{"formula": "MoGaAl4", "sg": "No. 182", "xc": "r²SCAN", "⟨ε2^inter⟩ (800–2500 nm)": 20}
{"formula": "Zr2AuZn2", "sg": "No. 127", "xc": "r²SCAN", "⟨ε2^inter⟩ (800–2500 nm)": 29}
{"formula": "La2Pd4SnSb3", "sg": "P-4m2", "xc": "r²SCAN", "⟨ε2^inter⟩ (800–2500 nm)": 25}
{"formula": "SrPtAuBi2", "sg": "No. 11", "xc": "r2SCAN+rVV10", "⟨ε2^inter⟩ (800–2500 nm)": 33}